We ran r²SCAN on CaC2 (space group R-3m, no. 166) and found that its shear modulus μ is 33 GPa and its elastic modulus is 87 GPa.